Simulation summary

formula  theory  Pugh's ductility index (B/G)  v_l [km/s]  transverse sound velocity [km/s]  Debye sound velocity v_D [km/s]  T_Debye [K]  κ_L,min [W/m-K]
leningradite (PbCu₃V₂O₈Cl₂)  r2SCAN  2.48  5.32  2.73  3.05  373  1.0